Computed values

## α-cristobalite SiO2(101) with 4.9 single silanols per nm², etch step (*CH2)SiF3 + HF(g) → *CH3 + SiF4(g) (HF breaking the last Si-C back bond), 1.63 nm² cell
r2SCAN+rVV10 results
Si-F distance at the transition state (a bond that the reaction forms): 1.85 Å
C-H distance at the transition state (a bond that the reaction forms): 1.30 Å
fluorine–hydrogen separation in the transition state for the bond that breaks: 1.25 Å
silicon–carbon separation in the transition state for the bond that breaks: 2.00 Å
lower bound on the imaginary frequency of the transition state: 726 cm-1